Calculated properties

V2CN (space group P4/mmm)
functional: r2SCAN meta-GGA
remark: without LO-TO splitting
maximum zone-center phonon frequency (no LO-TO splitting): 610 cm^-1